* Pd2Ni2Zn3 in R-3m, (10-11)-oriented surface, 10.5 Å film: HSEsol (remark: doubtful: it includes the strain energy of another functional's geometry) surface formation energy 1.60 J/m2
* LiNbO3-type MgTiO3 in R3c: DFT-HSE06 calculated Eg 5.18 eV; vs expt.: MgTiO3 (R-3): band gap 3.7 eV (298 K)
* Ir3Rh5 in P4/mmm: HISS DOS near EF (about ±0.2 eV) 0.776 states/eV per atom
* BaCuSbSe3 in P21/m, (010)-oriented surface, 4.1 Å film: DFT-r2SCAN ionisation energy 4.58 eV
* Sn3GeO8 in C222, neutral Sn vacancy (site 1 of 2), 36-atom cell, from the pure elements: TPSS (remark: doubtful: it includes the strain energy of another functional's geometry) defect formation energy 11.47 eV
* ScMnSi in P4/nmm: DFT-PBEsol V/N 15.5 Å3/atom
* Be3HgTe2S2 in Cmm2: DFT-r2SCAN V/N 21.1 Å3/atom
* MgPb4Se5 in C2/m: DFT-r2SCAN effective mass of electrons 0.22 m0